First-principles data

rev-vdW-DF2 predicts that single Mn atom on suspended single-layer 1H-TaS2 with one V_S in the top face (where it lands from below) has a Bader partial charge of manganese of 0.73 e, a Hirshfeld atomic spin moment, Mn of 3.18 Bohr magnetons, a spin moment of the whole cell (N↑ − N↓) of 3.85 Bohr magnetons, a nearest-neighbor Mn–S distance of 2.21 Å and a nearest-neighbor Mn–Ta distance of 2.79 Å.
r2SCAN meta-GGA predicts that diffusion of interstitial manganese in TaSi2 (P6_222, No. 180) has a Bader atomic charge of manganese in the transition-state configuration of -0.38 e, a transition-state manganese magnetic moment of 1.88 Bohr magnetons, a saddle-point relaxation volume of 17.0 Å3, a minimum Mn-Si distance at the transition state of 2.10 Å and a minimum Mn-Ta distance at the transition state of 2.41 Å.